DFT results

According to DD-r²SCANH with spin-orbit coupling, 2H-WSe2 [P63/mmc] has an energy by which the lowest direct gap exceeds the band gap with the DD-r2SCANH functional of 0.25 eV.
According to r²SCAN+rVV10, rhombohedral MnZrTe3 [R-3] has a calculated Eg^dir of 0.56 eV.
According to r²SCAN+U, triclinic FeF4 [P1] has an average volume per atom of 12 Å³ per atom.
At the r2SCAN meta-GGA level, orthorhombic Sc2AlB2 [Cmmm] shows a bulk elastic modulus of 128 GPa.
At the HSE06 hybrid DFT level, orthorhombic LiInHfO4 [Imma] shows a calculated band gap of 4.5 eV.
According to r2SCAN meta-GGA, rhombohedral Fe3ScO6 [R3] has a net magnetization of 0.5 μB/atom.
In experiments on CaCl2 (Pnnm), the formation enthalpy is -795 kJ/mol, or -2.747 eV/atom (298.15 K). According to DFT (PBE), orthorhombic CaCl2 [Pnma] has a formation enthalpy of -2.4 eV/atom.
At the r2SCAN meta-GGA level, pentlandite Co8FeS8 shows a ρ_calc of 5.72 g cm⁻³, a cohesive energy (E_coh) of 4.31 eV/atom and a DOS at the Fermi level of 0.34 per eV per atom.
According to r²SCAN+U, monoclinic CuNiO(SO4) [C2/c] has a calculated Eg^dir of 1.47 eV.
At the optB86b-vdW level, monoclinic PdSi2S5 [Cm] shows a formation enthalpy of -0.6 eV/atom.
At the r²SCAN+U level, rhombohedral LiBe2FeO4 [R-3m] shows a bulk elastic modulus of 163 GPa.
According to r²SCAN+U+rVV10, tetragonal Rb2CuFeCl6 [I4/mmm] has a net magnetization of 0.3 μB/atom.
At the r2SCAN meta-GGA level, rhombohedral TlLuTe2 [R-3m] shows a net magnetization of 0.0 μB/atom.
In the lab, MgFeSi2O6 (hypersthene, Pbca) shows a formation enthalpy of -658.6 kcal/mol. At the r²SCAN+U level, clinopyroxene MgFeSi2O6 [C2/c] shows a formation enthalpy of -2.8 eV/atom.
According to r2SCAN meta-GGA, Ba2LaCu2AuO7 [Pmmm] has a formation enthalpy of -2.0 eV/atom.
At the r2SCAN meta-GGA level, orthorhombic Y2Co5B4 [Fmmm] shows an average volume per atom of 11 Å³ per atom.